Simulation summary

When ordered MgSe0.125S0.125Te0.75 [Pm, #6] is calculated with SCAN+rVV10, the E_mix (ref. Mg4STe3 and Mg4SeTe3, both Pmn21) is 0.711 meV atom⁻¹.